Calculated properties

Q: What does GGA-PBE give for δ-tantalum nitride [Fm-3m]?
A: The enthalpy of formation is -0.83 eV atom⁻¹.
As measured, TaN (phase not stated) has a formation enthalpy of -252.4 kJ/mol (298 K).

Task: estimate the r²SCAN result for strontium bromide [Pnnm].
Answer: enthalpy of formation -2.39 eV atom⁻¹
As measured, SrBr2 (P4/n) has a formation enthalpy of -717.6 kJ/mol (298 K).

Task: estimate the r²SCAN result for Sr3Ca3Mn4O14 [Cm].
Answer: enthalpy of formation -2.70 eV atom⁻¹

Q: What does r²SCAN give for LaAu2Al2 [I4/mmm]?
A: The enthalpy of formation is -0.83 eV atom⁻¹.

Q: What does r²SCAN+D4 give for BiHg3Se4Br [P63mc]?
A: The enthalpy of formation is -0.35 eV atom⁻¹.

Task: estimate the GGA-PBE result for NbGa4 [Cmcm].
Answer: enthalpy of formation -0.13 eV atom⁻¹

Task: estimate the PBE0 result for beryllium carbonate [Ama2].
Answer: enthalpy of formation -2.01 eV atom⁻¹
In experiments on BeCO3 (phase not stated), the formation enthalpy is -245 kcal/mol (298.15 K).

Q: What does r²SCAN give for Ar2KVF6 [Fm-3m] (no spin)?
A: The enthalpy of formation is -2.46 eV atom⁻¹.

Task: estimate the GGA-PBE result for LaPtAu [C2/m].
Answer: enthalpy of formation -0.94 eV atom⁻¹

Task: estimate the r²SCAN+rVV10 result for BaV2Sb2 [I4/mmm].
Answer: enthalpy of formation -0.54 eV atom⁻¹

Q: What does r²SCAN give for Li2PtBi [F-43m]?
A: The enthalpy of formation is -0.56 eV atom⁻¹.

Q: What does r²SCAN+U+rVV10 give for brandtite (Ca2Mn(AsO4)2·2H2O)?
A: The enthalpy of formation is -1.97 eV atom⁻¹.

Task: estimate the r²SCAN result for osmium dioxide [Pmn21].
Answer: enthalpy of formation -0.96 eV atom⁻¹
Measurements on OsO2 (tetragonal, P42/mnm) find a formation enthalpy of -294.6 kJ/mol (298 K).

Q: What does GGA-PBE give for ordered Ti2Ta0.5Nb2.5 [P4/mmm]?
A: The enthalpy of formation is 0.05 eV atom⁻¹.

Task: estimate the r²SCAN result for Mn4FeCo7Si4 [Amm2].
Answer: enthalpy of formation -0.44 eV atom⁻¹

Task: estimate the r²SCAN result for Cu3V4S8 [Cm].
Answer: enthalpy of formation -0.92 eV atom⁻¹